First-principles data

When the band of the antisymmetric C-H stretch of CH3 bonded to O (4 modes per cell) at the reacting site after the step O-H* + Si(nPr)(OMe)3 → O-Si(nPr)(OMe)2* + MeOH on α-cristobalite SiO₂(101) surface with 4.9 single silanol groups per nm² (cell area 1.6 nm²) is calculated with DFT (PBEsol) (remark: the product may have lower forms), the mean length of the bonds involved in the stretch is 1.102 Å.
When an O atom (neighbours In at 2.10 Å (which has 6 O), In at 2.12 Å (6 O), In at 2.17 Å (6 O), In at 2.21 Å (5 O)) in non-crystalline In₂O₃ (undefected host, quenched structure no. 1, broadening width 1 eV, energies corrected to reproduce the experimental peak in ZnO) is calculated with LAK with a full core hole on r2SCAN geometries (remark: not checked against measurements; a learned potential made the glass), the σ_peak (O K-edge absorption, 1st of 2 peaks) is 1.14 Mb and the O K-edge absorption cross section at the 2nd of 2 peaks is 0.75 Mb.
We ran r2SCAN+rVV10//rev-vdW-DF2 on a layer of C₆H₆ adsorbed on the (001) face of beta-Mo₂N terminated by both molybdenum and nitrogen (surface cell area 1.08 nm²) (remark: not checked against measurements) and found that its average binding energy per adsorbate at 0.9 per nm², with negative meaning bound is -2.86 eV and its average binding energy per adsorbate at 1.9 per nm², with negative meaning bound is -2.89 eV.
When calcium- and titanium-codoped wurtzite GaN, with 8.33% and 8.33% of cation sites occupied, respectively (film orientation (0001), -2% biaxial strain, Ga₄₀Ca₄Ti₄N₄₈ simulation cell, one quasi-random structure) is calculated with DFT (LDA) (remark: not checked against measurements), the cell parameter a is 3.148 Å and the unit-cell edge c is 5.237 Å.
We ran RPBE on [11̄00](224̄1) STGB of hcp Re (remark: not checked against measurements; a lower structure may exist; the work of separation may be too high; may not be converged) and found that its work of separation is 4.64 J/m².
We ran transition-state theory on r2SCAN+rVV10 on the reaction HfCl4 → HfCl3* + Cl* at a full inhibitor layer of butanethiol (bound by BuSH → C4H9S* + ½ H2; 6.1 per nm²) on Co(0001) (clean surface) (surface cell area 1.47 nm², p = 10 Pa) (remark: not checked against measurements; an inhibitor lifts off the surface, over an unknown barrier; from a constrained structure, not a true saddle; includes a rearrangement of the surface; with estimated vibrations) and found that its log10 of the prefactor of the reaction from the adsorbed state in s⁻¹ at 250 °C is 12.1 and its log10 of the first-order rate constant for reaction of the adsorbed species, in s⁻¹, at 250 °C is -9.3.
When Co on Si's site in NiSi (Pnma) is calculated with PBEsol on r2SCAN geometries (remark: not checked against measurements), the E_sol(Co), μ_Co = E_bulk(Co), μ_Si = E_bulk(Si) is 2.10 eV.
We ran r2SCAN-D4//PBE0-D3(BJ) on the gas-phase reaction BMe2(vinyl) → BHMe2 + C2H2 (remark: not checked against measurements) and found that its reaction enthalpy at 298 K is 210.6 kJ mol⁻¹.
We ran CCSD(T)//PBE0-D3(BJ) on the gas-phase reaction CrO2H2 → CrO2H + H (remark: not checked against measurements; a large T1 diagnostic; the program warned about an electronic state) and found that its enthalpy of bond dissociation at 298 K is 233.1 kJ mol⁻¹.
We ran r2SCAN+rVV10 on a C atom (bonded to 2 O and C) of intact adsorbed CF3COOH on Mo(110)-(2×1)-O (θ = 1/2, 3-fold hollow sites) (surface concentration Γ = 0.89 nm⁻²) (remark: at best metastable, as a reacted form is lower) and found that its d_min(C–O) is 1.25 Å, its d_max(C–O) is 1.27 Å, its C-C bond distance is 1.54 Å and its height above the topmost non-hydrogen atom of the adsorbate-free surface is 1.9 Å.
When the fourth transition state in the aqueous cleavage of the Si-N bond of Si(NH2)F2-N(SiH3)2 (a cluster model of silicon nitride) by HF with H3O⁺ (3 further explicit waters, etchant at 1 mol/L, its parts already together, associative path; at this point: H transfer) is calculated with ωB97M-V/SMD//B3LYP-D4, the WBI of the Si–N bond to the leaving group is 0.43, the charge of the central Si in Knizia's intrinsic atomic orbital scheme is 1.91 e and the charge of the departing N atom in the intrinsic atomic orbital basis is -1.10 e.
When the reaction SiH2(g) → SiH2* (addition to dangling bonds; one Si atom bonds to the bare site) at a bare Si atom on otherwise H-covered 4H-SiC(11-20) (a neighbouring C bears H, 1.07 nm² cell) is calculated with ωB97M-V//r2SCAN+rVV10 (remark: not checked against measurements; a structure isn't fully relaxed), the E_rxn (product vs. separated reactants) is -2.51 eV.
When ethylenediamine-promoted hydrolytic cleavage of the Si–N bond of Si(NHSiH₃)₂F-NHSiH₃ (a cluster representing silicon nitride) in water (with 3 extra explicit water molecules and 1 M etchant, via an associative route) is calculated with ωB97M-V/C-PCM//B3LYP-D4 (remark: this method missed its lab check; the change with temperature is unreliable; ωB97M-V's Si-N barriers are far below those from measured etch rates), the base-10 logarithm of the per-bond Eyring rate in s⁻¹ at 80 °C and an etchant concentration of 1 mol L⁻¹ is 4.2.
We ran optB88-vdW on rev-vdW-DF2 geometries on an ordered monolayer of the amine C18H39N (R-NH2 → RNH2*, R = octadecyl) on unmodified TiN (100) surface (areal density 3.74 nm⁻², 1-molecule supercell) (remark: not checked against measurements; noisy by about 0.05 eV) and found that its work function of the surface without the monolayer is 3.21 eV.
When a C atom (in C6H5S; bonded to H and 2 C, and to Ru of the surface; C-C 1.44 Å, C-surface Ru 2.18 Å; one of 2 alike) of reacted PhSH (split into C6H5S (on Ru) and H (on Ru)) on bare Ru(0001) slab (surface concentration Γ = 0.99 nm⁻²) is calculated with RPBE ΔSCF on r2SCAN+rVV10 geometries (remark: not checked against measurements; other products may be lower), the core-level C 1s binding-energy shift (relative to C bonded to H and 2 C in gaseous PhSH, 1.39 and 1.39 Å from its heavy neighbours, after adding the adsorbate-free surface's work function) is -1.19 eV.
When a Ga atom (with a share of the trapped electrons; neighbours O at 1.90, 1.92 and 1.96 Å; nearest metal In at 2.70 Å; 2.69 Å from the defect) at interstitial H (charge -1; as a hydroxyl; nearest metals Zn at 2.4 Å, Zn at 2.4 Å, Ga at 2.7 Å, In at 3.0 Å and Zn at 3.4 Å) in InGaZnO₄ in a low-density amorphous state at 5.24 g/cm³ is calculated with DFT (r2SCAN) (remark: not checked against measurements; a learned potential made the glass; metals trap two of the electrons, and in HSE06 such forms are almost never as stable as charge +1; includes a lasting rearrangement of the glass; without the cell's charged background, about 0.2 eV higher per unit of positive charge; with the core hole its sign may differ), the initial-state contribution to the Ga 1s binding energy shift from the average over Ga atoms in the defect-free film is 0.10 eV and the initial-state Ga 1s core-level binding energy shift relative to the same atom in the defect-free structure is 0.24 eV.
When a substrate-free Hf₀.₅Zr₀.₅O₂ film 5 cation layers thick, cut parallel to the (100) plane of the tetragonal P42/nmc crystal (hkl relative to a 3.6 Å × 3.6 Å × 5.2 Å cell, alternating Hf and Zr cation planes, unpassivated) is calculated with one-shot HSE06 on r2SCAN+rVV10 orbitals and geometries (remark: this method missed its lab check; the k-mesh can miss a band edge), the ionization energy from the bulk VBM averaged over both surfaces is 6.91 eV.
When an O atom (bonded to 3 Hf at 2.08 to 2.27 Å; 2.3 Å from the defect's centre; 4.7 Å into the monoclinic HfO2(010) from the electrode's outer plane) at an O vacancy (4.3 Å into the monoclinic HfO2(010) from the electrode's outer plane) in a stack of TiN(001)/m-HfO₂(010)/TiN(001) stack with 3.7 extra O atoms per nm² is calculated with PBEsol ΔSCF on r2SCAN geometries (remark: atoms' shifts narrowly missed their lab check; one small model of the interface; includes a wider rearrangement of the stack; the shift's zero is unsure by a few tenths of an eV), the binding-energy shift of the O 1s photoelectron line from its mean position in defect-free m-HfO₂(010) at 3–5.5 Å from the metal is 0.02 eV, the O 1s initial-state BE shift relative to the average for atoms between 3 and 5.5 Å from the metal in pristine monoclinic HfO₂(010) is 0.15 eV and the O 1s core-level shift due to final-state effects, taking as reference the mean line 3 to 5.5 Å from the metal in the defect-free monoclinic HfO₂(010) film is -0.13 eV.
When a single Ru adatom on W(110) with 0.25 ML Sn substituted into the top layer is calculated with r2SCAN+rVV10 (remark: the added element's arrangement is assumed), the shortest adatom–W bond length at the saddle point of the hop with the lowest activation energy is 2.21 Å, the elevation above the unadsorbed surface's outermost atom at the activated state of the easiest hop is 1.35 Å, the net Bader charge at the saddle point of the lowest-energy hopping path is -0.42 e and the absolute Hirshfeld spin moment of the adatom at the saddle point of the easiest hop is 0.00 Bohr magnetons.
We ran r2SCAN ΔSCF on r2SCAN+rVV10 geometries on an N atom (bonded to 2 H, and to Si and Co of the surface) of intact adsorbed NH2 on pristine CoSi₂(111) terminated by a complete Si–Co–Si triple layer (surface concentration Γ = 0.91 nm⁻²) (remark: its lab check passed, but had no case like this) and found that its binding energy of the N 1s photoemission line (zero at the Fermi level, calibrated using one measured line) is 398.71 eV.
We ran HISS on fluorine interstitial defect in a-Ga-Zn-O, Ga/Zn = 1/5 (fluoride site at q = -1, F–Zn bond lengths 1.98 and 2.08 Å, Fermi level at the CBM, referenced to ½F₂) (remark: a learned potential made the glass; not checked against measurements; one site in one model) and found that its charged-state formation energy (q = -1) is -3.85 eV.
We ran harmonic transition-state theory on optB88-vdW//rev-vdW-DF2 on SiCl₃CH₃* → CH₃* + SiCl₃* on Si-terminated RhSi(011) (MnP type, lattice parameters b < a < c) (remark: the same calculation in rev-vdW-DF2 missed its lab check on barriers; a structure isn't fully relaxed) and found that its log10 of the forward rate constant in s⁻¹ at 200 °C is -6.4, its log10 of the forward rate constant in s⁻¹ at 300 °C is -3.0, its log10 of the forward rate constant in s⁻¹ at 400 °C is -0.6, its log10 of the reverse rate constant in s⁻¹ at 300 °C, per site at unit coverages is -10.5 and its common logarithm of the reaction probability per molecule striking the surface from the gas at 300 °C is -14.3.
When Co(Ir) in cubic Ir (Fm3̄m, #225) is calculated with optB86b-vdW on r2SCAN geometries (remark: not checked against measurements), the impurity formation energy of Co with μ_Co = E_bulk(Co) is 0.01 eV.
We ran DFT (r2SCAN) on F at an interstitial site in amorphous In-Ga-Zn oxide (In:Ga:Zn = 5:1:3 at. ratio) (at a site where it rests at charge -1 as a fluoride ion, with F bonded to Ga at 2.01 Å, In at 2.24 Å, Zn at 2.44 Å, Fermi level at the conduction band minimum, against ½F2) (remark: a learned potential made the glass; not checked against measurements; one site in one model) and found that its charged-state formation energy (q = -1) is -3.23 eV.
When the gas-phase dissociative electron attachment e⁻ + BH(NHMe)2 → BH(NHMe)⁻ + NHMe is calculated with ωB97M-V//ωB97X-D3(BJ) (remark: not checked against measurements), the minimum energy thermochemically required for the reaction at 0 K is 5.31 eV.
When the gas-phase reaction ZrCl3(OEt) → ZrHCl3 + MeCHO is calculated with PBE0-D3(BJ) (remark: not checked against measurements), the reaction enthalpy at 298 K is 275.2 kJ mol⁻¹ and the reaction entropy at a temperature of 298 K and a pressure of 1 bar is 161 J/(mol K).
When the gas-phase reaction InH2(NH2) → InH2 + NH2 is calculated with ωB97M-V//PBE0-D3(BJ) (remark: not checked against measurements), the enthalpy of bond dissociation at 298 K is 326.9 kJ mol⁻¹, the reaction Gibbs free energy at 298 K and 1 bar is 283 kJ mol⁻¹, the reaction Gibbs free energy at 500 K and 1 bar is 253 kJ mol⁻¹ and the reaction Gibbs free energy at 700 K and 1 bar is 225 kJ mol⁻¹.
When N at a vacancy trap on the Al sublattice of cubic AuAl₂ (Fm3̄m, #225) (N with 4 Al neighbors, one Au vacates its site to form the antisite Au_Al) is calculated with DFT (r2SCAN), the N Bader charge is -2.38 e and the Bader atomic volume of nitrogen is 18.1 Å³.
When CH₃I adsorbate on TaSi₂(101̄2), Si-terminated is calculated with r2SCAN+rVV10//rev-vdW-DF2 (remark: the same calculation in rev-vdW-DF2 missed its lab check), the adsorption energy (negative values indicate binding) is -0.64 eV and the E_f [CH₄(g)/HI(g)/H₂(g) reference] is 0.09 eV.
When cubic YB₆ (Pm3̄m, #221) (relaxed using the r2SCAN functional) is calculated with r2SCAN + Boltzmann transport with a constant relaxation time (remark: this method missed its lab check on Hall coefficients for a constant mean free path), the 295 K ordinary Hall coeff. (low field, − for electrons, + for holes) is -3.80 ×10⁻¹⁰ m³/C.
We ran ωB97X-D3(BJ) on gaseous VI (name: vanadium monoiodide) and found that its vanadium–iodine distance is 2.558 Å.
When atomic Cl adsorbed on bare ZrN(100) (coverage 0.73 per nm²) is calculated with vdW-DF2 (remark: the same calculation in r2SCAN+rVV10 missed its lab check), the E_ads (negative for stable adsorption) is -4.52 eV and the energy of adsorption from half an isolated Cl₂ molecule is -3.38 eV.